First-principles data

* WS2, two-dimensional crystal, bilayer, 0° twist, S atop W: r2SCAN+rVV10+SOC (remark: doubtful) electron affinity 4.13 eV
* InTe, two-dimensional crystal, parallel-stacked bilayer, Te on top of Te: PBE+D3(BJ) electron affinity 3.93 eV
* ordered In0.5Ga0.5S, two-dimensional crystal, bilayer, 0° twist, S atop Ga: LDA (remark: doubtful) electron affinity 4.57 eV
* WSeTe, sheet, two layers, turned 180°, Te over a hollow: optB88-vdW (remark: doubtful) electron affinity 4.80 eV
* VTeSe, two-dimensional crystal: vdW-DF (remark: doubtful) electron affinity 4.72 eV
* ZrAsBr, two-dimensional crystal, bilayer, one layer rotated by 180°, As directly above Br: LDA (remark: doubtful) electron affinity 3.88 eV
* PtSe2, two-dimensional crystal, parallel-stacked bilayer, Se on top of Se: PBE+D3(BJ) electron affinity 4.49 eV
* MoTe2, sheet, two layers, parallel, Te over a hollow: HSE06@PBE (remark: doubtful) electron affinity 3.47 eV
* Al2SeS, sheet, two layers, parallel, Se over S: HSE06 (remark: doubtful) electron affinity 3.91 eV
* SnS2, two-dimensional crystal, parallel-stacked bilayer, S on top of S: LDA electron affinity 5.48 eV
* In2SeS, sheet, two layers, turned 180°, Se over S: PBE+D3(BJ) (remark: doubtful) electron affinity 4.85 eV
* Bi2Se2Te, sheet, two layers, turned 180°, Se over Te: LAK electron affinity 4.45 eV
* WSTe, sheet, two layers, parallel, S over Te: HSE06 (remark: doubtful) electron affinity 2.91 eV
* SnSSe, two-dimensional crystal, double layer, interlayer rotation 180°, Se–Se eclipsed across the interface: PBE0@PBE (remark: doubtful) electron affinity 5.06 eV
* MoSe2, two-dimensional crystal, parallel-stacked bilayer, Se on top of Se: r2SCAN+rVV10 electron affinity 4.00 eV
* GaTe, two-dimensional crystal: PBE+D3(BJ) electron affinity 3.79 eV
* GaSe, two-dimensional crystal: PBE+D3(BJ) electron affinity 3.78 eV
* TiSe2, two-dimensional crystal, double layer, interlayer rotation 180°, Se–Se eclipsed across the interface: WC electron affinity 5.69 eV
* Sb2SeTe2, two-dimensional crystal, bilayer, one layer rotated by 180°, Te directly above Se: MS2 (remark: doubtful) electron affinity 5.01 eV
* ZrNBr, two-dimensional crystal: r2SCAN+rVV10 electron affinity 4.68 eV
* WSSe, two-dimensional crystal, bilayer, one layer rotated by 180°, S directly above W: LDA (remark: doubtful) electron affinity 3.59 eV
* Cd2PCl, two-dimensional crystal, bilayer, 0° twist, Cd at the hollow site: HSE06 (remark: doubtful) electron affinity 4.55 eV
* CaCl2, two-dimensional crystal, double layer, interlayer rotation 180°, Cl–Cl eclipsed across the interface: HSE06@PBE electron affinity 1.80 eV
* ordered In0.5Ga0.5Se, two-dimensional crystal, double layer, interlayer rotation 180°, Se–Se eclipsed across the interface: PBE+D3(BJ) (remark: doubtful) electron affinity 4.28 eV
* CdSc2Se4, sheet, two layers, turned 180°, Se over Sc: PBE+D3(BJ) (remark: doubtful) electron affinity 4.12 eV
* PtSSe, sheet, two layers, turned 180°, Se over Se: LDA (remark: doubtful) electron affinity 5.44 eV
* GaS, sheet, two layers, turned 180°, S over Ga: MS2 electron affinity 3.91 eV
* BiSbSeTe2, two-dimensional crystal, bilayer, one layer rotated by 180°, Te directly above Bi: HSE06@PBE (remark: doubtful) electron affinity 4.82 eV
* MoS2, two-dimensional crystal, parallel-stacked bilayer, S on top of S: LDA electron affinity 4.42 eV
* SiSSe, two-dimensional crystal, parallel-stacked bilayer, Se on top of Se: HSE06@PBE (remark: doubtful) electron affinity 5.20 eV
* InGaSSe, sheet, two layers, turned 180°, S over Ga: r2SCAN+D3(BJ) (remark: doubtful) electron affinity 3.88 eV
* InS, sheet, two layers, parallel, S over a hollow: LDA electron affinity 5.13 eV